Simulation summary

* chalcopyrite copper indium telluride(110), outermost layer Te, subsurface CuIn: r2SCAN+rVV10 tensile surface stress averaged over directions 0.3 N/m
* NdAuAl(100) (space group Pnma, orthorhombic), outermost layer Nd, subsurface Al: r²SCAN tensile surface stress averaged over directions 0.6 N/m
* W$_{2}$Ga$_{5}$(110) (space group P4/mbm, tetragonal), outermost layer 2 Ga (out of WGa$_{2}$), subsurface W (out of WGa$_{2}$) and 2 Ga: r²SCAN tensile surface stress averaged over directions 2.8 N/m
* Ag2CrTe4 (space group Imma), (011) surface, ending in half a plane of Ag over Ag and 2 Te: r2SCAN+rVV10 tensile surface stress averaged over directions 0.4 N/m
* hexagonal sodium bismuthide(0001) (space group P6$_{3}$/mmc, hexagonal), outermost layer Na, subsurface NaBi: r2SCAN+rVV10 tensile surface stress averaged over directions 0.4 N/m
* Ti$_{6}$Ge$_{5}$(010) (space group Ibam, orthorhombic), outermost layer half a layer of Ge, subsurface Ti: r²SCAN tensile surface stress averaged over directions 2.5 N/m
* Ba$_{4}$Sn$_{2}$O(010) (space group P2$_{1}$/m, monoclinic), outermost layer half a layer of Ba, subsurface Ba$_{2}$Sn$_{2}$O and 2 Ba: r²SCAN tensile surface stress averaged over directions 0.3 N/m
* Ba$_{4}$Bi$_{2}$O(110) (space group I4mm, tetragonal), outermost layer half a layer of Ba, subsurface Ba$_{2}$Bi$_{2}$O: r2SCAN+rVV10 tensile surface stress averaged over directions 0.3 N/m
* KNd$_{2}$CuS$_{4}$(100) (space group Cmcm, orthorhombic), outermost layer KNd$_{2}$CuS$_{4}$, subsurface KNd$_{2}$CuS$_{4}$: r²SCAN (remark: 4f levels left out) tensile surface stress averaged over directions 0.1 N/m
* LiCo$_{2}$Ge(111) (space group Fm-3m, cubic), outermost layer half a layer of Li, subsurface Co: r²SCAN tensile surface stress averaged over directions -1.7 N/m
* Sc2NiAl8 (space group P4/mmm), (113) surface, ending in 2 Al over ScAl: r²SCAN tensile surface stress averaged over directions 2.1 N/m
* Ti$_{2}$CoPd(100) (space group P4/mmm, tetragonal), outermost layer half a layer of CoPd, subsurface 2 Ti: r²SCAN tensile surface stress averaged over directions 1.6 N/m
* TiCo$_{2}$B$_{4}$(001) (space group Immm, orthorhombic), outermost layer Co, subsurface B: r²SCAN tensile surface stress averaged over directions 3.5 N/m
* BaY$_{4}$S$_{6}$(001) (space group Cmcm, orthorhombic), outermost layer half a layer of BaS, subsurface S: r²SCAN tensile surface stress averaged over directions -0.1 N/m
* TbPtAl(100) (space group Pnma, orthorhombic), outermost layer Tb, subsurface Al: r²SCAN tensile surface stress averaged over directions 1.5 N/m
* Hf$_{6}$C$_{5}$O(10-1) (space group C2/m, monoclinic), outermost layer Hf$_{6}$C$_{5}$O, subsurface Hf$_{6}$C$_{5}$O: r²SCAN tensile surface stress averaged over directions 2.8 N/m